First-principles data

Q: What does DFT-PBE give for hexagonal Ti3B2Si in P6_3/mmc, No. 194 (ε_biax = +1.6% in the (0001) plane)?
A: The density of states within about 0.4 eV of the Fermi level is 0.612 states/eV per atom, the energy relative to the unstrained cell is 3.946 meV/atom and the mean in-plane stress, positive in tension is 3.351 GPa.

Task: estimate the WC result for rhombohedral K2Si3C in R32, No. 155 (using the Ba2Si3C cell parameters).
Answer: density of states within about 0.4 eV of the Fermi level 0.567 states/eV per atom

Q: What does DFT-PBE give for orthorhombic LaBCO in Pmmm, No. 47 (remark: doubtful)?
A: The density of states within about 0.4 eV of the Fermi level is 0.334 states/eV per atom.

Q: What does WC give for cubic lanthanum ruthenium phosphide (LaRu4P12) in Im-3, No. 204 (ε_[001] = +1%, uniaxial)?
A: The density of states within about 0.4 eV of the Fermi level is 0.219 states/eV per atom.

Q: What does DFT-PBEsol give for orthorhombic Ba2Fe4S3Se3 in Amm2, No. 38 ([010]–[001] shear strain: +4.5%) (remark: doubtful)?
A: The density of states within about 0.4 eV of the Fermi level is 0.680 states/eV per atom, the energy relative to the unstrained cell is 2.666 meV/atom and the shear stress is 0.938 GPa.

Task: estimate the r²SCAN+rVV10 result for trigonal niobium tungsten molybdenum selenide (NbW2MoSe8) in P3m1, No. 156 (ε_biax = -3.6% in the (0001) plane).
Answer: density of states within about 0.4 eV of the Fermi level 0.249 states/eV per atom

Q: What does DFT-PBE give for tetragonal calcium manganese nitride (Ca2Mn2N) in P4/mmm, No. 123?
A: The density of states within about 0.4 eV of the Fermi level is 0.795 states/eV per atom and the largest spin moment on one atom is 3.879 μB.

Task: estimate the DFT-PBEsol result for orthorhombic MnFePtCo intermetallic in Pmmm, No. 47.
Answer: density of states within about 0.4 eV of the Fermi level 1.156 states/eV per atom and largest spin moment on one atom 2.706 μB